Calculated properties

Task: estimate the HSE06 result for tetragonal LuPd4 (I4/m).
Answer: electronic density of states near the Fermi level (within about 0.4 eV) 0.289 states/eV per atom